{"compound": "short-circuited ZrN(111)/ZnO(0001)/ZrN(111) capacitor with a wurtzite film and Zr-terminated electrodes", "system": "8 cation planes thick, rock-salt ZrN strained to fit the film, single domain, planes counted from the interface that the polarization points away from", "method": "r2SCAN+rVV10", "remark": "not checked against measurements; an interface reacted", "cation–anion polar displacement along the film normal in cation plane 1 [Å]": 2.90, "cation–anion polar displacement along the film normal in cation plane 2 [Å]": 0.61, "cation–anion polar displacement along the film normal in cation plane 3 [Å]": 0.62, "cation–anion polar displacement along the film normal in cation plane 4 [Å]": 0.62, "cation–anion polar displacement along the film normal in cation plane 5 [Å]": 0.62, "cation–anion polar displacement along the film normal in cation plane 6 [Å]": 0.62}
{"compound": "elementary step CH3OH* → CH2OH* + H* on the Rh(111) surface precovered by 2.5 Me-amd nm⁻²", "system": "1.57 nm² cell, Me-amd: N,N'-dimethylacetamidinate", "method": "rev-vdW-DF2", "remark": "this method missed its lab check on clean surfaces' barriers", "reaction barrier measured from the adsorbed reactant [eV]": 0.82, "reverse reaction barrier with respect to separately adsorbed products [eV]": 0.84}
{"compound": "ZnF2(110) with one added ZnF2 unit", "system": "ligand transfer F* + Hhfac → hfac* + HF, which hands hfac to the added Zn atom (originally bonded to 5 F), 1.65 nm² cell", "method": "ωB97M-V//r2SCAN+rVV10", "remark": "not checked against measurements", "pre-reaction adsorption energy, negative for a bound state [eV]": -1.42, "reaction energy ΔE = E(separated products) − E(separated reactants) [eV]": -0.93, "energy change from the separated reactants to the products as adsorbed, desorption not included [eV]": -1.25, "E_des(product) [eV]": 0.31}
{"compound": "pristine aluminum (111) substrate", "system": "surface Al atom (bonded to 6 Al, and to 2 O of the adsorbate; 0.2 Å above the adsorbate-free surface's top heavy atom) beside reacted RuO4 (split into O3Ru (on Al) and O (on Al)), coverage 0.91 × 10¹⁴ cm⁻²", "method": "r2SCAN+rVV10", "remark": "other products may be lower", "length of the shortest aluminum–aluminum bond [Å]": 2.73, "upper end of the Al–Al bond-length range [Å]": 2.94, "shortest Al(surface)–O(adsorbate) bond length [Å]": 1.82, "max. Al-O bond length (substrate-adsorbate) [Å]": 1.83}
{"compound": "a shorted capacitor of wurtzite Al0.67Sc0.33N (0001) on W(110) and under Al(111)", "system": "8 cation planes thick, ordered alloy with zigzag chains of the rarer cation, bcc W and fcc Al strained to fit the film, abrupt single-domain model, polarized away from the top interface, planes counted from the interface that the polarization points away from", "method": "r2SCAN+rVV10", "remark": "not checked against measurements; an electrode reconstructed", "layer-averaged cation Bader charge (cation layer 7) [e]": 2.22, "layer-averaged cation Bader charge (cation layer 8) [e]": 2.08}
{"compound": "bare SnO2(110) in the rutile structure", "system": "band of the Sn-Cl stretch of Cl bonded to Sn (one mode per cell) at the reacting site after the step HfCl4 → HfCl3* + Cl*, slab model with a cell area of 1.3 nm²", "method": "rev-vdW-DF2", "remark": "not checked against measurements; the product may have lower forms; less sure, as it couples to atoms that were held", "IR intensity per cell with the field normal to the surface [km/mol]": 16}
{"compound": "the gas-phase ion-pair formation e⁻ + Co(OAc)3 → Co(OAc)2⁺ + OAc⁻ + e⁻", "method": "B2GP-PLYP-D3(BJ)//ωB97X-D3(BJ)", "remark": "not checked against measurements; an electronic state is unsure", "thermochemical reaction threshold ΔE(0 K) [eV]": 7.54}
{"compound": "the gas-phase ligand exchange WH(O)Cl3 + SiH4 → WH2(O)Cl2 + SiH3Cl", "method": "CCSD(T)//ωB97X-D3(BJ)", "remark": "not checked against measurements", "ΔH_rxn at 298 K [kJ/mol]": -18.1}
{"compound": "a single Ni adatom on bare rutile TiO2(110)", "system": "unreacted with the surface", "method": "GGA-PBEsol", "remark": "the same calculation in r2SCAN+rVV10 missed its lab check; depends on the slab's thickness", "E_bind vs. free atom (> 0 if bound) [eV]": 3.18}
{"compound": "gallium zinc oxide (amorphous, 1 Ga per 5 Zn)", "system": "Zn atom (bonded to 3 O; to 4 O without the defect; 2.68 Å from the defect) at an O vacancy holding two H (charge +2; as one H on metal and a hydroxyl; the missing O was bonded to 4 Zn; nearest metals Zn at 1.9 Å, Zn at 2.0 Å, Zn at 2.4 Å, Zn at 2.7 Å and Zn at 3.5 Å)", "method": "r2SCAN meta-GGA", "remark": "not checked against measurements; a learned potential made the glass; without the cell's charged background, about 0.2 eV higher per unit of positive charge; with the core hole its sign may differ", "Zn 1s BE shift (initial state only) vs. mean Zn BE of the defect-free film [eV]": 0.78, "Zn 1s binding energy shift in the initial-state approximation, relative to the same atom without the defect [eV]": 0.85}
{"compound": "F loss from NbF5* to give NbF4* and F* on the Si-terminated (10-12) facet of NbSi2 already carrying 7.8 Cl adatoms per nm²", "system": "periodic surface cell of 1.53 square nanometres", "method": "rev-vdW-DF2", "remark": "this method missed its lab check on clean surfaces' barriers; the layer has a lower arrangement that the search missed; the surface itself rearranges; counts from the reactant's rearranged layer; it binds differently on the clean surface", "change in apparent activation energy relative to the clean surface, both measured from the gas phase [eV]": 0.69}
{"compound": "Mg3CdTe4", "space_group": "P-43m, cubic", "system": "germanium-on-tellurium substitution (Ge_Te), alloy with ordered site occupancies", "method": "r2SCAN+rVV10 with HSE06 band edges", "ZPL (h⁺ capture at q = -1) [eV]": 1.47, "relaxation energy E_rel (hole capture, initial charge -1) [eV]": 0.45, "mean phonon energy ħω for hole capture at q = -1 [meV]": 23, "lower bound on the Huang–Rhys factor S for hole capture in charge state -1": 19.6, "classical barrier for nonradiative hole capture in charge state -1 [eV]": 0.58, "PL FWHM (300 K, hole capture, initial charge -1) [eV]": 0.37}
{"compound": "O vacancy near the interface of monoclinic HfO2(001) on amorphous SiO2", "system": "0.8 Å into the monoclinic HfO2 from interface 2, at a site bonded to 2 Hf, Fermi level at the VBM of monoclinic HfO2, against O2 molecules", "method": "HISS", "remark": "one site in one model; a lower state of another sort isn't counted; not checked against measurements", "formation energy (q = +2) [eV]": -2.39}
{"compound": "orthorhombic (Pca2_1) HfO2(001) ferroelectric capacitor with O-terminated IrO2(100) electrodes at zero bias", "system": "8 cation planes thick, rutile IrO2 strained to fit the film, abrupt single-domain model, polarization counted from cubic fluorite, polarized from bottom to top, with one O moved from the film's outermost layer into the electrode at the bottom interface, one per 79 Å², neutral cell, planes counted from the interface that the polarization points away from", "method": "r2SCAN+rVV10", "remark": "not checked against measurements; the electrode is strained by up to 5.1%; the film became distorted at an interface", "shift of the local bands in cation layer 7 caused by the defect, measured from the Fermi energy [eV]": -0.05, "shift of the local bands in cation layer 8 caused by the defect, measured from the Fermi energy [eV]": -0.03}
{"compound": "N/GaAs(110) (single adatom, bare surface)", "method": "r2SCAN+rVV10", "adatom–Ga bond length (shortest) at the lowest-barrier diffusion transition state [Å]": 1.83, "transition-state height above the clean surface's topmost atom, for the lowest-barrier hop [Å]": 0.37, "q_Bader at the saddle point of the easiest hop [e]": -1.27, "absolute Hirshfeld spin moment of the adatom at the saddle point of the easiest hop [μ_B]": 0.09}
{"compound": "diamond-cubic Ge", "space_group": "Fd-3m", "system": "S on Ge's site next to Si on Ge's site, at the measured lattice, charge +1, spin 1/2, about Cs symmetry, nucleus: Ge with 4 Ge at 2.44 to 2.45 Å, 3.92 Å from the atom with the most spin, mean of 2 alike", "method": "DD-PBE0 on HSE06 geometries", "remark": "the isotropic part lacks core polarization", "a_iso(⁷³Ge) [MHz]": -16.7, "⁷³Ge axial hyperfine parameter b (defined by A∥ = a + 2b) [MHz]": -1.26}
{"compound": "gaseous RhCl(CO)", "system": "name: carbonylchlororhodium", "method": "G0W0@ωB97X-D3(BJ)//ωB97X-D3(BJ)", "remark": "not checked against measurements; a ground state's spin is unsure", "binding energy of occupied level 1, counted from the highest, with levels of like energy grouped [eV]": 9.7, "binding energy of occupied level 2, counted from the highest, with levels of like energy grouped [eV]": 10.0, "binding energy of occupied level 3, counted from the highest, with levels of like energy grouped [eV]": 10.3, "binding energy of occupied level 4, counted from the highest, with levels of like energy grouped [eV]": 10.6, "binding energy of occupied level 5, counted from the highest, with levels of like energy grouped [eV]": 11.6, "binding energy of occupied level 6, counted from the highest, with levels of like energy grouped [eV]": 11.6}
{"compound": "indium zinc oxide (amorphous, 1 In per 2 Zn)", "system": "O atom (neighbours Zn at 2.02 Å (which has 4 O), Zn at 2.06 Å (4 O), Zn at 2.08 Å (4 O), In at 2.13 Å (5 O); 2.32 Å from the defect) at an O vacancy (charge +2; the missing O was bonded to 3 In and 2 Zn; nearest metals Zn at 2.2 Å, In at 2.4 Å, In at 2.4 Å, Zn at 2.4 Å and In at 2.6 Å), spectral broadening 1 eV, measured ZnO peak used as the energy calibration standard", "method": "r2SCAN with a full core hole", "remark": "such values missed their lab check; a learned potential made the glass", "onset energy of the oxygen K-edge NEXAFS spectrum at the 0.25 Mb level [eV]": 531.69, "O K-edge XAS centroid (528–548 eV) [eV]": 538.51, "energy of the 1st of 2 peaks in the oxygen K-edge X-ray absorption spectrum [eV]": 533.8, "E_peak (O K-edge XAS, 2nd of 2 peaks) [eV]": 544.7}
{"compound": "cubic ordered ZnSe₀.₂₅S₀.₇₅", "space_group": "P4̄3m, No. 215", "system": "potassium on the zinc site, chemically ordered alloy, elemental reservoirs (Δμ_i = 0 for all species)", "method": "rev-vdW-DF2 with HSE06 band edges", "remark": "not converged with the cell's size; not checked against measurements", "formation energy (EF = Eg/2) [eV]": 1.39, "most stable charge state with the Fermi level at midgap [e]": -1}
{"compound": "V_O in amorphous In-Ge-O (In:Ge = 5:1 at. ratio)", "method": "HISS", "remark": "a learned potential made the glass; not checked against measurements", "site-to-site standard deviation of the minimum single-hop vacancy migration barrier, q = +2 [eV]": 0.39}
{"compound": "CH3NC(CH3)NCH2 on Al/Ru-terminated RuAl(110)", "method": "rev-vdW-DF2", "remark": "this method missed its lab check", "energy of adsorption (negative = exothermic) [eV]": -3.15, "formation energy referenced to gas-phase CH4, NH3 and H2 [eV]": 2.99}
{"compound": "clean, dimerized Si0.5Ge0.5(100) with p(2x2) dimer buckling", "system": "surface Ge atom (bonded to 2 Si and Ge, and to Al of the adsorbate; 0.4 Å below the adsorbate-free surface's top heavy atom) beside reacted AlMe2Cl (split into CH3AlCl (on Ge and Si) and CH3 (on Si)), coverage 0.82 × 10¹⁴ cm⁻²", "method": "HSE06 ΔSCF on r2SCAN+rVV10 geometries", "remark": "its lab check passed, but had no case like this; one random arrangement of the alloy; a 3p hole stands in for the 3d one; other products may be lower", "BE(Ge 3d5/2) relative to E_vac of the surface prior to adsorption (single-line experimental calibration) [eV]": 34.07, "ΔEB(Ge 3d5/2) relative to the substrate line [eV]": 0.13}
{"compound": "pristine Ru(0001) slab", "system": "band of the symmetric Ru-C stretch of CH bonded to two C and Ru (2 modes per cell) at the reacting site after the step RuCp2 → Ru(C5H5)* + C5H5*, slab model with a cell area of 1.0 nm²", "method": "GGA-PBEsol", "remark": "not checked against measurements; the product may have lower forms", "IR intensity per cell with the field normal to the surface [km/mol]": 0.1}
{"compound": "HfS2, P-3m1 phase, with 5.56% of S replaced by Br (1.7 × 10^21 cm^-3)", "system": "bulk layered structure, periodically repeated neutral impurities, r2SCAN+rVV10 lattice of the pure host, spin-orbit coupling not included", "method": "HSE06 on r2SCAN+rVV10 geometries", "remark": "not checked against measurements", "doping-induced valence band edge shift (aligned at the host cores) [eV]": -0.137, "spectral weight PKm(k) of the valence band edge state [%]": 92, "Br character at the top of the valence band [%]": 2.4, "change in CBM energy due to doping, with the host atom cores as reference [eV]": -0.070, "spectral weight retained by the conduction band edge [%]": 96, "Br character at the bottom of the conduction band [%]": 0.3}